a single Zr_Rh defect on a site 4.5 Å under the stepped (211) surface of Rh was studied in rev-vdW-DF2 (remark: this method missed its lab check on pure metals), where its substitution energy (Zr taken from solid Zr, Rh returned to solid Rh) equals -1.96 eV.
Within LDA on r2SCAN+rVV10 geometries, a ferroelectric o-phase (Pca21) Hf₀.₅Zr₀.₅O₂ (001) layer between two grounded O-terminated RuO₂ (100) contacts (8 cation planes thick, ordered alloy, rutile RuO2 strained to fit the film, abrupt single-domain model, polarization counted from cubic fluorite, with 1/2 O removed and 1/2 F added for each outermost cation at its top interface, polarized away from the top interface) (remark: not checked against measurements; sensitive to spin) is found to have an out-of-plane electric field in the film (negative if it opposes the polarization) of -5.9 MV/cm.
the gas-phase dissociation Ti(NMe2)3(O2CH)⁺ → Ti(NMe2)2(O2CH) + NMe2⁺ (rearranged) was studied in ωB97M-V//ωB97X-D3(BJ) (remark: not checked against measurements), where its dissociation energy at 0 K equals 1.61 eV.
Ti-site W in tetragonal SrTiO₃ [I4/mcm] (charge +1, spin 1/2, about C1 symmetry, nucleus: O with 1 Ti at 1.96 Å, 1 W at 1.97 Å and 2 Sr at 2.72 to 2.81 Å, 1.97 Å from the atom with the most spin) was studied in r2SCAN on HSE06 geometries (remark: some of the distortion may be the host's own), where its quadrupole coupling eQVzz/h of ¹⁷O equals -1.33 MHz and its net spin on the atom (in its Voronoi cell) equals 0.018 electrons.